First-principles data

fcc elemental ruthenium (1 1 0), 13.2 Å film | GGA-PBE | density of states within about 0.2 eV of the Fermi energy: 1.137 states/eV per atom
K2Na3Cl5 [I4/mmm] | PET-OMAD-S (machine-learned potential) (remark: without LO-TO splitting) | maximum zone-center phonon frequency (no LO-TO splitting): 228 1/cm
InNaF₄ [#166], cadmium-for-indium substitution, 1 in 4 | PW91 | net spin magnetic moment per cell: 0.999 Bohr magnetons | largest single-site spin moment (m_max): 0.171 Bohr magnetons
Al₂Cu₂Pt, (001)-cut slab, about 13 Å thick ({110} on the underlying tetragonal axes) | PBE+rVV10L | calculated electronic band gap: 0.00 eV
HfO2 [P42/nmc] | AM05 (remark: doubtful: it includes the strain energy of another functional's geometry) | E_form: -3.54 eV atom⁻¹; vs experiment: HfO2 (phase not stated): formation enthalpy -271.1 kcal/mol (298 K)
Zn₂TeSe [#8] | r²SCAN | electron band mass: 0.12 m_0
ZrMoS4 [P-6m2], Se substituting for S (next to 3 Mo), 1 in 16 | r2SCAN+D3(BJ) | lattice constant a: 3.371 angstrom | unit-cell edge length c: 12.33 angstrom | average distance from the dopant site to its 3 nearest neighbors: 2.567 angstrom | relative change in mean atomic volume: 0.954 %
GaAlSc₄N₆ [#8] | PET-OMAD-S (machine-learned potential) | compression modulus: 212 GPa
θ-aluminum(III) oxide (1 0 0), 11.6 Å film | HSE06@PBE | IP: 8.25 eV
TaMo [Cmmm], (100) surface, 4.9 Å film | PET-OMat-S (machine-learned potential) | surface energy per unit area: 2.93 J/m2
PdRb₂C₂ [#164], phosphorus-for-carbon substitution, under -0.75% of biaxial strain in the (0001) plane, 1 in 12 | GGA-PBE | largest single-site spin moment (m_max): 0.079 Bohr magnetons
B2 NiAl [Pm-3m], (110) surface, 6.1 Å film | GGA-PBEsol (remark: doubtful: it includes the strain energy of another functional's geometry) | surface energy per unit area: 1.84 J/m2
wurtzite indium monoantimonide, lead-for-indium substitution, 5.56% Pb | GGA-PBE (remark: doubtful) | net spin magnetic moment per cell: 0.242 Bohr magnetons | largest single-site spin moment (m_max): 0.020 Bohr magnetons
Al₇GaN₆P₂ [#1] | GGA-PBE | lattice constant a: 3.322 angstrom | b lattice parameter: 5.730 angstrom | unit-cell edge length c: 11.24 angstrom
Pd [Fm-3m], (001) surface, 9.7 Å film | GGA-PBE | workfunction: 4.93 eV; vs experiment: Pd (Fm-3m): work function 5.22 eV (polycrystal, photoelectric effect)
layered perovskite TiLaLiO₄ (1 0 0), 9.4 Å film | r²SCAN | electron affinity χ: 2.44 eV
InGa2Al2Sb4As [Cm] | SevenNet-l3i5 (machine-learned potential) | atomic volume: 29.9 Å³/atom
scheelite-type zirconium orthogermanate (0 0 1), 5.3 Å film | HSE06@PBE | IP: 8.72 eV
Mg₄SiGe₃N₈ [#1] | SevenNet-l3i5+D3(BJ) (machine-learned potential) | transverse sound velocity vt of the polycrystalline aggregate: 4.574 km s⁻¹ | Debye temperature from elastic constants: 671.3 K
Sn₈AuNi [#21] | PET-OMat-S (machine-learned potential) | compression modulus: 49 GPa
HfNbN2 [P-6m2] | GGA-PBE | E_form: -1.38 eV atom⁻¹
Pd6GeSi2 [P-62m], (10-10) surface, 22.7 Å film | r²SCAN | surface energy per unit area: 1.49 J/m2
SnGeSi₈C₁₀ [#21] | GGA-PBE | ρ: 3.985 g/cc | average nearest-neighbor distance ⟨dNN⟩: 1.919 angstrom | lattice constant a: 4.470 angstrom | b lattice parameter: 22.36 angstrom | unit-cell edge length c: 4.470 angstrom | average distance d_avg from Sn to the 4 nearest atoms: 2.115 angstrom
AlIn3N4 [P-43m] | DFT-LDA (remark: doubtful: it includes the strain energy of another functional's geometry) | mixing energy relative to InN and AlN in the F4̄3m structure: 31.77 meV/atom